Calculated properties

Crystal  Space group  Case  Method  Result
SrAl2P2  P63/mmc  at 300 K  r2SCAN  lattice contribution to the thermal conductivity parallel to a 13 W/(m·K); κL,b 13 W/(m·K); phonon thermal conductivity parallel to c 8.8 W/(m·K)
CaBi2Ta2O9  Cmc21  at 300 K  r2SCAN  lattice heat conductivity 1.5 W/(m·K); lattice contribution to thermal conductivity in the isotopically pure limit 1.5 W/(m·K); lattice thermal conductivity κL for 100 nm grains 1.5 W/(m·K); phononic thermal diffusivity 0.62 mm²/s; constant-volume heat capacity 2.47 MJ/(m³ K); heat-capacity-weighted phonon–phonon linewidth in per cent of frequency 4.5
Na4NiTeO6  P-1  at 600 K  r2SCAN+U  lattice contribution to the thermal conductivity parallel to a 1.9 W/(m·K); κL,b 1.5 W/(m·K); phonon thermal conductivity parallel to c 1.5 W/(m·K)
Sr2AgPtO6  P21/c  at 300 K  r2SCAN  lattice heat conductivity 2.5 W/(m·K); lattice contribution to thermal conductivity in the isotopically pure limit 2.5 W/(m·K); lattice thermal conductivity κL for 100 nm grains 2.1 W/(m·K); phononic thermal diffusivity 0.96 mm²/s; constant-volume heat capacity 2.61 MJ/(m³ K); heat-capacity-weighted phonon–phonon linewidth in per cent of frequency 4.3
BaMgAsF  P4/nmm  at 600 K  r2SCAN  lattice contribution to the thermal conductivity parallel to a 3.1 W/(m·K); κL,b 3.1 W/(m·K); phonon thermal conductivity parallel to c 1.3 W/(m·K)
Sr3HoRhO6  R-3c  at 600 K  r2SCAN  lattice contribution to the thermal conductivity parallel to a 2.3 W/(m·K); κL,b 2.3 W/(m·K); phonon thermal conductivity parallel to c 3.9 W/(m·K)
Sr3Al2As4  C2/c  at 300 K  r2SCAN+rVV10  lattice contribution to the thermal conductivity parallel to a 2.1 W/(m·K); κL,b 2.2 W/(m·K); phonon thermal conductivity parallel to c 1.7 W/(m·K)
PrCrO3 (praseodymium orthochromite)  Pnma  at 300 K  r2SCAN+U  lattice contribution to the thermal conductivity parallel to a 7.1 W/(m·K); κL,b 7.7 W/(m·K); phonon thermal conductivity parallel to c 8.3 W/(m·K)